{"formula": "Co3Ni", "sg": "P-6m2", "case": "(0001)-plane biaxial strain: +1%", "xc": "PET-OMat-S (machine-learned potential)", "strain-induced change in total energy [meV atom⁻¹]": 2.502, "⟨σ_∥⟩ (tension positive) [GPa]": 3.615}
{"formula": "CaMn2O5", "sg": "Pmmn", "case": "+3% strain along the [001] axis, no transverse cell relaxation", "xc": "DFT (r2SCAN)", "remark": "doubtful", "strain-induced change in total energy [meV atom⁻¹]": 2.163}
{"formula": "Hf2SnSSe5", "sg": "P3m1", "case": "(0001)-plane biaxial strain: +2%", "xc": "PET-OMAD-S+D3(BJ) (machine-learned potential)", "strain-induced change in total energy [meV atom⁻¹]": 7.313, "⟨σ_∥⟩ (tension positive) [GPa]": 2.512}
{"formula": "MgSiO3 post-perovskite", "sg": "Cmcm", "case": "+2.4% uniaxial strain along [100], other dimensions held", "xc": "DFT (PBEsol)", "strain-induced change in total energy [meV atom⁻¹]": 7.839, "uniaxial normal stress (compression negative) [GPa]": 13.00}
{"formula": "Ga2S2Te", "sg": "I4_1md", "case": "+1% strain along the [100] axis, no transverse cell relaxation", "xc": "DFT (PBEsol)", "strain-induced change in total energy [meV atom⁻¹]": 0.328, "uniaxial normal stress (compression negative) [GPa]": 0.578}
{"formula": "MnFe3", "sg": "R-3m", "case": "-1.2% strain applied along the [0001] axis", "xc": "PET-OMat-S (machine-learned potential)", "strain-induced change in total energy [meV atom⁻¹]": 1.302, "uniaxial normal stress (compression negative) [GPa]": -3.249}
{"formula": "orthorhombic SRO", "case": "under +1.5% shear between [100] and [010]", "xc": "PET-OMat-S (machine-learned potential)", "strain-induced change in total energy [meV atom⁻¹]": 0.566, "tangential stress [GPa]": 0.997}
{"formula": "Cd2Hg2Zn4SeS7", "sg": "Pm", "case": "under +3% shear between [010] and [001]", "xc": "Stillinger-Weber (force field)", "strain-induced change in total energy [meV atom⁻¹]": 1.588, "tangential stress [GPa]": 0.753}